Simulation summary

Crystal & Symmetry & Theory & Intrinsic σ/τ at room temperature [×10¹⁸ per Ω m s] & Intrinsic σ/τ at 600 K [×10¹⁸ per Ω m s] & Intrinsic σ/τ at 900 K [×10¹⁸ per Ω m s] \\
\hline
HfGeTe & P4/nmm & HSE06 + SOC & 270 & 260 & 260 \\